Calculated properties

Crystal  Symmetry  Functional  Result
Cu2PtIn  P4/mmm  r2SCAN  shortest Cu–In distance 2.73 angstrom; shortest Cu–Pt distance 2.73 angstrom
Pt3Sn4  C2/m, No. 12  r2SCAN  shortest Pt–Sn distance 2.64 angstrom
RhPd4  R-3m, No. 166  r2SCAN  shortest Rh–Pd distance 2.72 angstrom; first-neighbor distance r(Pd–Pd) 2.75 angstrom
Cs2RbSb2Br9  P-3m1  r2SCAN+rVV10  shortest Sb–Br distance 2.67 angstrom; shortest Rb–Br distance 3.89 angstrom; shortest Cs–Br distance 3.90 angstrom
Rb2CuV2O4(PO4)2  P21/c, No. 14  r2SCAN  shortest P–O distance 1.52 angstrom; shortest V–O distance 1.62 angstrom; shortest Cu–O distance 1.92 angstrom; shortest Rb–O distance 2.86 angstrom
Cu3Ag  P4/nmm  r2SCAN  first-neighbor distance r(Cu–Cu) 2.47 angstrom; shortest Cu–Ag distance 2.71 angstrom
Cs3CeU2S6  C2/m, No. 12  r2SCAN+rVV10  shortest U–S distance 2.84 angstrom; shortest Ce–S distance 2.88 angstrom; shortest Cs–S distance 3.48 angstrom
Sc2NiPd  Fm-3m, No. 225  r2SCAN  shortest Sc–Ni distance 2.79 angstrom; shortest Sc–Pd distance 2.79 angstrom
CoAl2  P-62m, No. 189  r2SCAN  shortest Co–Al distance 2.38 angstrom
La4Sb2AsTe  P2/m, No. 10  r2SCAN+rVV10  shortest La–As distance 3.14 angstrom; shortest La–Sb distance 3.18 angstrom; shortest La–Te distance 3.24 angstrom
Ho3Os4Si13  Pm-3n  r2SCAN  shortest Os–Si distance 2.41 angstrom; first-neighbor distance r(Si–Si) 2.42 angstrom; shortest Ho–Os distance 3.10 angstrom
C5H8Cl8N6O4P6  P-1, No. 2  r2SCAN+rVV10  shortest C–H distance 1.09 angstrom; shortest C–O distance 1.44 angstrom; first-neighbor distance r(C–C) 1.53 angstrom; shortest P–N distance 1.58 angstrom; shortest P–O distance 1.58 angstrom; shortest P–Cl distance 1.99 angstrom
Bi2ZrF11  Ibam, No. 72  r2SCAN  shortest Zr–F distance 2.09 angstrom; shortest Bi–F distance 2.11 angstrom
Na2ZnTi3O8  R3m, No. 160  r2SCAN  shortest Zn–O distance 1.88 angstrom; shortest Ti–O distance 1.90 angstrom; shortest Na–O distance 2.25 angstrom
RbNaHgI4  P21/m  r2SCAN+rVV10  shortest Hg–I distance 2.76 angstrom; shortest Na–I distance 3.11 angstrom; shortest Rb–I distance 3.56 angstrom
TlPuO  P4/nmm  r2SCAN  shortest Pu–O distance 2.32 angstrom; first-neighbor distance r(Tl–Tl) 3.26 angstrom
LaIrCl  P-3m1  r2SCAN+rVV10  first-neighbor distance r(Ir–Ir) 2.50 angstrom; shortest La–Cl distance 3.00 angstrom
CoNi5Pt2  I4/mmm, No. 139  r2SCAN  shortest Co–Ni distance 2.44 angstrom; first-neighbor distance r(Ni–Ni) 2.44 angstrom; shortest Ni–Pt distance 2.63 angstrom
CuVS2  P63/mmc  r2SCAN  shortest Cu–S distance 2.14 angstrom; shortest V–S distance 2.37 angstrom
ThSnS  P4/nmm, No. 129  r2SCAN  first-neighbor distance r(Sn–Sn) 2.90 angstrom; shortest Th–S distance 2.91 angstrom
C4H6N4O8  P-1, No. 2  r2SCAN+rVV10  shortest C–H distance 1.09 angstrom; shortest O–N distance 1.21 angstrom; first-neighbor distance r(C–C) 1.51 angstrom
BaSn4Bi  Immm, No. 71  r2SCAN  first-neighbor distance r(Sn–Sn) 2.93 angstrom; shortest Sn–Bi distance 3.35 angstrom; shortest Ba–Bi distance 3.69 angstrom
NaCaUBr6  P-31c  r2SCAN+U  shortest Ca–Br distance 2.90 angstrom; shortest U–Br distance 2.93 angstrom; shortest Na–Br distance 3.04 angstrom
C14H13ClO4  P-1, No. 2  r2SCAN+rVV10  shortest C–H distance 1.08 angstrom; shortest C–O distance 1.21 angstrom; first-neighbor distance r(C–C) 1.36 angstrom; shortest C–Cl distance 1.74 angstrom